[SCAN] TiTaCu (P4/nmm) (remark: doubtful: it includes the strain energy of another functional's geometry): ΔE_f = -0.09 eV/atom
[PBEsol] BeNaAgSiSe4 (I-4): ΔE_f = -0.56 eV/atom
[vdW-DF3-opt2] monoclinic PdNb2S6 (C2/m): ΔE_f = -0.99 eV/atom
[r2SCAN] rhombohedral Nb2Mn3Ge (R-3m): ΔE_f = -0.19 eV/atom
[MACE-MPA-0 (machine-learned potential)] rhombohedral CdHg3ZnS5 (R3m): ΔE_f = -0.35 eV/atom
[r2SCAN] GdScO2 (R-3m): ΔE_f = -3.08 eV/atom
[LDA] tetragonal BaSrCuO2Se (I4/mmm) (remark: doubtful: it includes the strain energy of another functional's geometry): ΔE_f = -2.01 eV/atom
[RPA@r²SCAN] tetragonal Ti3Zn2Si (P4/mmm): ΔE_f = -0.28 eV/atom
[r²SCAN+rVV10] monoclinic Pb6SeSTe4 (C2/m) (remark: doubtful: it includes the strain energy of another functional's geometry): ΔE_f = -0.56 eV/atom
[HSE06] trigonal GaAl5PAs5 (P3m1): ΔE_f = -0.61 eV/atom
[AM05] trigonal Mn2Ga2Ge (P-3m1): ΔE_f = -0.14 eV/atom
[r2SCAN] MoWS6 (C2/m): ΔE_f = -0.35 eV/atom
[OFR2] hexagonal RbCuSe (P63/mmc): ΔE_f = -0.71 eV/atom
[PBEsol] tetragonal ordered Ba0.5Sr0.5F2 (P4/nmm), 2/2 superlattice: ΔE_f = -3.93 eV/atom
[r2SCAN] CdNiOS (P4/nmm): ΔE_f = -0.67 eV/atom
[RPA@r²SCAN] tetragonal Ta2V2GeSi (P4mm): ΔE_f = -0.50 eV/atom
[RPA@r²SCAN] cubic LiMoOsAl (F-43m): ΔE_f = -0.27 eV/atom
[r²SCAN+SOC] ScHfP2 (P4/mmm): ΔE_f = -1.57 eV/atom
[rVV10] trigonal TiWSeTe3 (P3m1): ΔE_f = -0.32 eV/atom
[PBEsol] cubic TaIrSi (F-43m): ΔE_f = -0.72 eV/atom
[r2SCAN] tetragonal LaAu2Pb2 (I4/mmm): ΔE_f = -0.40 eV/atom
[r2SCAN] trigonal Be2HgZnS4 (P3m1): ΔE_f = -0.82 eV/atom
[SevenNet-l3i5 (machine-learned potential)] ScTiPt2 (Pmma): ΔE_f = -1.09 eV/atom
[RPA@r²SCAN] tetragonal NiPtAl2 (P4/mmm): ΔE_f = -0.79 eV/atom